Simulation summary

According to r2SCAN meta-GGA, BaSeS2 in P-42_1m has a density of 4.47 g/cm³, an energy above competing phases of -6 meV/atom and a cohesive energy of 3.89 eV/atom. According to r2SCAN meta-GGA, LuBi(BO3)2 in P2_1 has a density of 7.00 g/cm³ and a cohesive energy of 6.24 eV/atom. According to r2SCAN meta-GGA, RbB2O3F in P-3 has a density of 3.24 g/cm³ and a cohesive energy of 5.91 eV/atom. At the r2SCAN meta-GGA level, BaCr2Te4 in P2_1/m shows a density of 5.44 g/cm³, an energy above competing phases of 28 meV/atom and a cohesive energy of 3.49 eV/atom.